Computed values

Crystal  Symmetry  Functional  Total magnetic moment per atom [μB per atom]
Fr₃RhF₇  P4/mbm  r2SCAN  0.1
K₂F₃  Imma  r2SCAN  0.2
Nb3V8Al  P3m1  r2SCAN  0.0
GaV2Te4  C2/m  r2SCAN+rVV10  0.0
orthorhombic rhenium dioxide  -  r2SCAN  0.0
NaLi₂TiF₈  P2/m  r2SCAN  0.1
Y₃MgCo₈  R3m  r2SCAN  0.8
TlAgNpCl₆  P3̄1c  r2SCAN+U  0.3
CrZn₁₅  P6̄m2  r2SCAN  0.0
C₈H₁₁ClCoN₃O₅P  C2/m  r2SCAN+rVV10  0.1
InCrO₂  R3̄m  r2SCAN+U  0.0
MgMn4O8  Pc  r2SCAN+U  0.2
ScNi₄Pd  F4̄3m  r2SCAN  0.3
Fe₁₀Si  C2/m  r2SCAN  2.3
Ni₅ZnSb  P4/mmm  r2SCAN  0.0
Am(BH₄)₂  Fdd2  r2SCAN  0.6
Na₄Bi₃MnS₈  R3̄m  r2SCAN  0.2
Na2LiPuBr6  R3  r2SCAN+U  0.5
Co₂O₃ (cobalt sesquioxide)  R3̄  r2SCAN+U  0.0
MnCu₃  Pmmn  r2SCAN  1.0
CaNbVIr2  I-4m2  r2SCAN  0.0
C₁₅H₁₃Br₂MnN₃  P1̄  r2SCAN+rVV10  0.0
Li₇NpSe₆  R3  r2SCAN  0.0
Bi5CoFe4O15  P1  r2SCAN+U  0.0
KOsCl6  R-3  r2SCAN+rVV10  0.0
TiBiH  P4/nmm  r2SCAN+rVV10  0.0
FrGdMnSe3  Cmcm  r2SCAN+rVV10  0.0
Mn₂Ge₂O₇  C2/m  r2SCAN+U  0.0
Ra₂SrPuO₆  P2₁/c  r2SCAN+U  0.0
LaY₂PuS₄  P2/m  r2SCAN  0.0
Mn2GeTe4  Pnma  r2SCAN+rVV10  0.0
Cs₃TlPu₂Cl₉  C2/m  r2SCAN+rVV10  0.7